[r2SCAN] CsBiS2 [R3m, #160]: minimum optical phonon frequency ω_min at the Γ point (imaginary modes negative) = 36.58 cm⁻¹
[PBEsol] MgScCu2 [Fm-3m], -2% biaxial strain in the (111) plane: minimum optical phonon frequency ω_min at the Γ point (imaginary modes negative) = 92.91 cm⁻¹